Computed values

a 6-atom Sn cluster on monolayer MoS2, lowest form found, unreacted with the surface by rev-vdW-DF2 (remark: the same calculation in r2SCAN+rVV10 missed its lab check) => binding energy per atom against isolated adatoms (positive if bound) 1.57 eV, energy to detach one atom as an isolated adatom 2.20 eV, energy to split into adsorbed clusters of 4 and 2 atoms 2.41 eV, energy to split into adsorbed clusters of 3 and 3 atoms 2.62 eV
a 5-atom Rh cluster on bare AlN(10-10), lowest form found, unreacted with the surface by rev-vdW-DF2 (remark: the same calculation in r2SCAN+rVV10 missed its lab check; a larger cell may hold a lower, longer shape) => binding energy per atom against isolated adatoms (positive if bound) 0.93 eV, energy to detach one atom as an isolated adatom 1.41 eV, energy per atom relative to the bulk metal 1.51 eV, binding energy per atom against free atoms (positive if bound) 4.61 eV, energy to split into adsorbed clusters of 3 and 2 atoms 1.17 eV
a 3-atom Cu cluster on monolayer MoSe2, lowest form found, unreacted with the surface by DFT (PBEsol) (remark: the same calculation in r2SCAN+rVV10 missed its lab check) => binding energy per atom against isolated adatoms (positive if bound) 0.56 eV, energy to detach one atom as an isolated adatom 0.96 eV, energy per atom relative to the bulk metal 1.88 eV, binding energy per atom against free atoms (positive if bound) 2.19 eV
Co_5 on clean TiC(100), most stable configuration found, no reaction with the surface by RPBE (remark: the same calculation in r2SCAN+rVV10 missed its lab check; rests on an intact structure that is metastable against reacting with the surface) => binding energy per atom against isolated adatoms (positive if bound) 0.88 eV, energy to detach one atom as an isolated adatom 1.03 eV, energy per atom relative to the bulk metal 0.90 eV, binding energy per atom against free atoms (positive if bound) 3.45 eV, energy to split into adsorbed clusters of 3 and 2 atoms 1.89 eV
W cluster with 3 atoms on H-covered Si(111), at one H per top Si atom, best structure found, including reacted configurations by rev-vdW-DF2 (remark: the same calculation in r2SCAN+rVV10 missed its lab check; it reacts with the surface, and a lower structure may well be missing) => binding energy per atom against isolated adatoms (positive if bound) 0.75 eV, energy per atom relative to the bulk metal 2.70 eV, binding energy per atom against free atoms (positive if bound) 6.03 eV
a 2-atom Cu cluster on bare RuO2(110), lowest form found, unreacted with the surface by DFT (PBEsol) (remark: the same calculation in r2SCAN+rVV10 missed its lab check; the slab's magnetism may be an artefact) => binding energy per atom against isolated adatoms (positive if bound) 0.73 eV, energy to detach one atom as an isolated adatom 1.47 eV, energy per atom relative to the bulk metal 0.88 eV, binding energy per atom against free atoms (positive if bound) 3.20 eV
Mo_6 cluster on α-cristobalite SiO2(101) with 4.9 single silanols per nm², most stable configuration found, no reaction with the surface by r2SCAN+rVV10 (remark: this method missed its lab check; may include a change of the surface itself; rests on an intact structure that is metastable against reacting with the surface) => binding energy per atom against isolated adatoms (positive if bound) 2.59 eV, energy to detach one atom as an isolated adatom 3.59 eV, energy per atom relative to the bulk metal 3.02 eV, binding energy per atom against free atoms (positive if bound) 2.97 eV, energy to split into adsorbed clusters of 4 and 2 atoms 4.17 eV, energy to split into adsorbed clusters of 3 and 3 atoms 6.14 eV
Cu_2 on hydroxylated α-Al2O3(0001) (15.3 bridging OH nm⁻²), most stable configuration found, no reaction with the surface by DFT (PBEsol) (remark: the same calculation in r2SCAN+rVV10 missed its lab check; may include a change of the surface itself; a cluster changed between flat and heaped in this method) => binding energy per atom against isolated adatoms (positive if bound) 1.00 eV, energy to detach one atom as an isolated adatom 2.00 eV, energy per atom relative to the bulk metal 2.14 eV, binding energy per atom against free atoms (positive if bound) 1.94 eV
cluster of 4 In atoms on the bare monoclinic HfO2(-111) surface, most stable configuration found, no reaction with the surface by HSE06+D3(BJ)//r2SCAN+rVV10 (remark: the same calculation in r2SCAN+rVV10 missed its lab check) => binding energy per atom against isolated adatoms (positive if bound) 0.56 eV, binding energy per atom against free atoms (positive if bound) 2.00 eV, energy to split into adsorbed clusters of 2 and 2 atoms 1.10 eV
a 3-atom Pt cluster on bare cubic TaN(100), distorted, lowest form found, unreacted with the surface by r2SCAN+rVV10 (remark: this method missed its lab check; the program warned about an electronic state; the slab's magnetism may be an artefact; a soft, vacancy-free slab, unlike the real crystal) => binding energy per atom against isolated adatoms (positive if bound) 0.55 eV
5-atom W cluster on TiN(111) terminated by a complete F layer at the positions of the next N layer, most stable configuration found, no reaction with the surface by r2SCAN+rVV10 (remark: this method missed its lab check; a larger cell may hold a lower, longer shape; rests on an intact structure that is metastable against reacting with the surface; an idealized termination) => binding energy per atom against isolated adatoms (positive if bound) 3.98 eV, energy to detach one atom as an isolated adatom 6.01 eV, energy per atom relative to the bulk metal 4.14 eV, binding energy per atom against free atoms (positive if bound) 4.21 eV, energy to split into adsorbed clusters of 3 and 2 atoms 7.47 eV
In cluster with 5 atoms on Ru(0001), most stable configuration found, no reaction with the surface by r2SCAN+rVV10 (remark: this method missed its lab check; a larger cell may hold a lower, longer shape; the program warned about an electronic state) => binding energy per atom against isolated adatoms (positive if bound) 0.13 eV, energy to detach one atom as an isolated adatom 0.23 eV
Bi cluster with 3 atoms on W(110), most stable configuration found, no reaction with the surface by RPBE (remark: the same calculation in r2SCAN+rVV10 missed its lab check) => binding energy per atom against isolated adatoms (positive if bound) -0.10 eV, energy to detach one atom as an isolated adatom -0.17 eV, binding energy per atom against free atoms (positive if bound) 3.67 eV
a 5-atom Ni cluster on graphene, lowest form found, unreacted with the surface by rev-vdW-DF2 (remark: the same calculation in r2SCAN+rVV10 missed its lab check) => binding energy per atom against isolated adatoms (positive if bound) 1.20 eV, energy to detach one atom as an isolated adatom 1.45 eV, energy per atom relative to the bulk metal 2.12 eV, energy to split into adsorbed clusters of 3 and 2 atoms 2.45 eV
6-atom rhodium cluster supported on β-Si3N4(10-10) bearing 4.5 NH2 and 4.5 NH per square nanometre, most stable configuration found, no reaction with the surface by rev-vdW-DF2 (remark: the same calculation in r2SCAN+rVV10 missed its lab check; an atom lies within the surface) => binding energy per atom against isolated adatoms (positive if bound) 1.65 eV, energy per atom relative to the bulk metal 2.12 eV, binding energy per atom against free atoms (positive if bound) 3.99 eV, energy to split into adsorbed clusters of 4 and 2 atoms 3.23 eV, energy to split into adsorbed clusters of 3 and 3 atoms 4.19 eV
Ni_2 adsorbed on a 2D h-BN monolayer, most stable configuration found, no reaction with the surface by DFT (PBEsol) (remark: the same calculation in r2SCAN+rVV10 missed its lab check) => binding energy per atom against isolated adatoms (positive if bound) 0.61 eV, energy to detach one atom as an isolated adatom 1.23 eV, energy per atom relative to the bulk metal 3.32 eV, binding energy per atom against free atoms (positive if bound) 2.14 eV
Ru_2 on β-Mo2N-structured tetragonal W2N(001), bare surface, most stable configuration found, no reaction with the surface by DFT (PBEsol) (remark: the same calculation in r2SCAN+rVV10 missed its lab check; rests on an intact structure that is metastable against reacting with the surface; the surface is metastable, as it has a lower form) => binding energy per atom against isolated adatoms (positive if bound) -0.14 eV, energy to detach one atom as an isolated adatom -0.29 eV, energy per atom relative to the bulk metal 1.30 eV, binding energy per atom against free atoms (positive if bound) 6.47 eV
In cluster with 6 atoms on Mo(110), most stable configuration found, no reaction with the surface by DFT (PBEsol) (remark: the same calculation in r2SCAN+rVV10 missed its lab check; a larger cell may hold a lower, longer shape) => binding energy per atom against isolated adatoms (positive if bound) 0.23 eV, energy to detach one atom as an isolated adatom 0.29 eV, binding energy per atom against free atoms (positive if bound) 3.58 eV, energy to split into adsorbed clusters of 4 and 2 atoms 0.30 eV, energy to split into adsorbed clusters of 3 and 3 atoms 0.41 eV
Au cluster with 2 atoms on Ta(110), most stable configuration found, no reaction with the surface by DFT (PBEsol) (remark: the same calculation in r2SCAN+rVV10 missed its lab check) => binding energy per atom against isolated adatoms (positive if bound) -0.02 eV, energy to detach one atom as an isolated adatom -0.04 eV, energy per atom relative to the bulk metal -0.83 eV, binding energy per atom against free atoms (positive if bound) 4.56 eV
cluster of 4 Pt atoms on the clean W termination of WC(0001), most stable configuration found, no reaction with the surface by r2SCAN+rVV10 (remark: this method missed its lab check; a larger cell may hold a lower, longer shape) => binding energy per atom against isolated adatoms (positive if bound) 0.11 eV, energy to detach one atom as an isolated adatom 0.20 eV, energy per atom relative to the bulk metal -0.70 eV, binding energy per atom against free atoms (positive if bound) 6.81 eV, energy to split into adsorbed clusters of 2 and 2 atoms 0.36 eV
Rh_4 on clean RuAl(110), most stable configuration found, no reaction with the surface by DFT (PBEsol) (remark: the same calculation in r2SCAN+rVV10 missed its lab check; a larger cell may hold a lower, longer shape) => binding energy per atom against isolated adatoms (positive if bound) 0.30 eV, energy to detach one atom as an isolated adatom 0.11 eV, energy per atom relative to the bulk metal 0.66 eV, binding energy per atom against free atoms (positive if bound) 6.01 eV, energy to split into adsorbed clusters of 2 and 2 atoms 0.50 eV
Ag cluster with 4 atoms on Pt(111), most stable configuration found, no reaction with the surface by r2SCAN+rVV10 (remark: this method missed its lab check; the program warned about an electronic state) => binding energy per atom against isolated adatoms (positive if bound) 0.11 eV, energy to detach one atom as an isolated adatom 0.20 eV, energy per atom relative to the bulk metal -0.01 eV, binding energy per atom against free atoms (positive if bound) 3.18 eV, energy to split into adsorbed clusters of 2 and 2 atoms 0.38 eV
a 5-atom Al cluster on monolayer WS2, lowest form found, unreacted with the surface by DFT (PBEsol) (remark: the same calculation in r2SCAN+rVV10 missed its lab check; a larger cell may hold a lower, longer shape) => binding energy per atom against isolated adatoms (positive if bound) 0.95 eV, energy to detach one atom as an isolated adatom 1.22 eV, energy per atom relative to the bulk metal 1.54 eV, binding energy per atom against free atoms (positive if bound) 2.27 eV, energy to split into adsorbed clusters of 3 and 2 atoms 2.52 eV
cluster of 2 aluminum atoms on a (0001)-oriented 4H-SiC substrate passivated with one H per uppermost Si atom, most stable configuration found, no reaction with the surface by r2SCAN+rVV10 (remark: this method missed its lab check) => binding energy per atom against isolated adatoms (positive if bound) 0.79 eV, energy to detach one atom as an isolated adatom 1.58 eV, energy per atom relative to the bulk metal 2.65 eV, binding energy per atom against free atoms (positive if bound) 1.09 eV